formula  symmetry  method  EPC constant λ  share of the total EPC constant due to the three lowest-frequency phonon branches [%]  superconducting T_c [K]  anisotropic T_c [K]  electronic specific heat coefficient γ including electron-phonon enhancement [mJ/(K² mol of formula units)]  sum of the spin-up and spin-down DOS at the Fermi energy [per eV per atom]
Hf3C2N  P-3m1  PBEsol with spin–orbit coupling  0.28  13  0.00  0.00  2.9  0.16